Calculations on ZnNiGeO4 [P4122] with r2SCAN+U yield a mean Bader basin volume (Zn) of 10.6 Å³, a mean Bader basin volume (Ni) of 8.6 Å³, a mean Bader basin volume (Ge) of 6.1 Å³ and a mean Bader basin volume (O) of 11.5 Å³.

With r2SCAN+rVV10, we obtain for Rb4RhSbBr12 [P4/mmm] a mean Bader basin volume (Rb) of 28.1 Å³, a mean Bader basin volume (Rh) of 14.5 Å³, a mean Bader basin volume (Sb) of 15.4 Å³ and a mean Bader basin volume (Br) of 35.4 Å³.

Calculations on La2Pd3ZnP4 [P-4m2] with r²SCAN yield a mean Bader basin volume (La) of 20.9 Å³, a mean Bader basin volume (Pd) of 17.6 Å³, a mean Bader basin volume (Zn) of 13.4 Å³ and a mean Bader basin volume (P) of 18.5 Å³.

With r²SCAN, we obtain for PdAg3 [I4/mmm, #139] a mean Bader basin volume (Pd) of 17.3 Å³ and a mean Bader basin volume (Ag) of 16.4 Å³.

With r²SCAN, we obtain for CoRh4Ir5 [P4/mmm, #123] a mean Bader basin volume (Co) of 9.5 Å³, a mean Bader basin volume (Rh) of 13.0 Å³ and a mean Bader basin volume (Ir) of 15.1 Å³.

With r²SCAN, we obtain for MgScGaS4 [Imma, #74] a mean Bader basin volume (Mg) of 5.5 Å³, a mean Bader basin volume (Sc) of 9.9 Å³, a mean Bader basin volume (Ga) of 12.9 Å³ and a mean Bader basin volume (S) of 28.2 Å³.

With r²SCAN, we obtain for VRu4Ga3 [I4/mmm, #139] a mean Bader basin volume (V) of 9.1 Å³, a mean Bader basin volume (Ru) of 16.3 Å³ and a mean Bader basin volume (Ga) of 10.9 Å³.

With r2SCAN+rVV10, we obtain for Rb4ScPu3Se8 [R-3m, #166] a mean Bader basin volume (Rb) of 28.4 Å³, a mean Bader basin volume (Sc) of 11.5 Å³, a mean Bader basin volume (Pu) of 21.8 Å³ and a mean Bader basin volume (Se) of 37.4 Å³.

With r²SCAN, we obtain for Ta2RhIrSn2 [Pm, #6] a mean Bader basin volume (Ta) of 15.7 Å³, a mean Bader basin volume (Rh) of 21.5 Å³, a mean Bader basin volume (Ir) of 24.5 Å³ and a mean Bader basin volume (Sn) of 20.1 Å³.

Calculations on La3CoAl3Ge2 [P-62m, #189] with r²SCAN yield a mean Bader basin volume (La) of 22.5 Å³, a mean Bader basin volume (Co) of 21.6 Å³, a mean Bader basin volume (Al) of 17.5 Å³ and a mean Bader basin volume (Ge) of 28.9 Å³.

With r²SCAN, we obtain for Ba2Zn4SnGe3 [P-4m2] a mean Bader basin volume (Ba) of 25.9 Å³, a mean Bader basin volume (Zn) of 17.4 Å³, a mean Bader basin volume (Sn) of 27.4 Å³ and a mean Bader basin volume (Ge) of 25.4 Å³.

With r2SCAN+U+rVV10, we obtain for Tl3MoCl7 [Cm, #8] a mean Bader basin volume (Tl) of 31.6 Å³, a mean Bader basin volume (Mo) of 12.5 Å³ and a mean Bader basin volume (Cl) of 30.5 Å³.

With r2SCAN+rVV10, we obtain for MgB4O5(OH)4·7H2O [P-1, #2] a mean Bader basin volume (Mg) of 4.7 Å³, a mean Bader basin volume (H) of 1.7 Å³, a mean Bader basin volume (B) of 1.4 Å³ and a mean Bader basin volume (O) of 16.8 Å³.

With r2SCAN+rVV10, we obtain for Ag2WSe4 [I-42m, #121] a mean Bader basin volume (Ag) of 22.1 Å³, a mean Bader basin volume (W) of 16.1 Å³ and a mean Bader basin volume (Se) of 31.5 Å³.

With r²SCAN, we obtain for Nb2Pd8Ge [Immm, #71] a mean Bader basin volume (Nb) of 13.0 Å³, a mean Bader basin volume (Pd) of 16.8 Å³ and a mean Bader basin volume (Ge) of 12.3 Å³.

With r²SCAN, we obtain for Ca2CuGe3 [Fmmm, #69] a mean Bader basin volume (Ca) of 14.5 Å³, a mean Bader basin volume (Cu) of 19.7 Å³ and a mean Bader basin volume (Ge) of 26.7 Å³.

Calculations on La3RhIn3Ge2 [P-62m, #189] with r²SCAN yield a mean Bader basin volume (La) of 23.4 Å³, a mean Bader basin volume (Rh) of 23.5 Å³, a mean Bader basin volume (In) of 23.6 Å³ and a mean Bader basin volume (Ge) of 28.4 Å³.

Calculations on Y5Co2Au2 [P-1, #2] with r²SCAN yield a mean Bader basin volume (Y) of 17.1 Å³, a mean Bader basin volume (Co) of 26.9 Å³ and a mean Bader basin volume (Au) of 34.6 Å³.

With r²SCAN, we obtain for CsOsO4 [I41/a] a mean Bader basin volume (Cs) of 36.1 Å³, a mean Bader basin volume (Os) of 13.9 Å³ and a mean Bader basin volume (O) of 19.5 Å³.

Calculations on Y8AuSe4S3 [R-3m, #166] with r²SCAN yield a mean Bader basin volume (Y) of 15.8 Å³, a mean Bader basin volume (Au) of 35.5 Å³, a mean Bader basin volume (Se) of 31.8 Å³ and a mean Bader basin volume (S) of 27.9 Å³.

Calculations on Na3Fe2SbO6 [C2/m, #12] with r2SCAN+U yield a mean Bader basin volume (Na) of 7.8 Å³, a mean Bader basin volume (Fe) of 10.0 Å³, a mean Bader basin volume (Sb) of 9.1 Å³ and a mean Bader basin volume (O) of 14.0 Å³.

With r2SCAN+rVV10, we obtain for CsCdSbS3 [P21/m, #11] a mean Bader basin volume (Cs) of 37.1 Å³, a mean Bader basin volume (Cd) of 19.4 Å³, a mean Bader basin volume (Sb) of 22.5 Å³ and a mean Bader basin volume (S) of 31.7 Å³.

With r²SCAN, we obtain for Sr3Zn9Ga2 [Immm, #71] a mean Bader basin volume (Sr) of 18.7 Å³, a mean Bader basin volume (Zn) of 20.3 Å³ and a mean Bader basin volume (Ga) of 21.2 Å³.

Calculations on Ta7Mo [Cmmm, #65] with r²SCAN yield a mean Bader basin volume (Ta) of 17.6 Å³ and a mean Bader basin volume (Mo) of 18.2 Å³.